Simulation summary

Calculations on HN(CH$_{3}$)$_{2}$(ads) on CoAl(110) with Al/Co termination with optB88-vdW//rev-vdW-DF2 (remark: the same calculation in rev-vdW-DF2 missed its lab check) yield a binding energy to the surface (negative if bound) of -1.10 eV and a formation energy relative to CH$_{4}$(g), NH$_{3}$(g) and H$_{2}$(g) of 0.78 eV.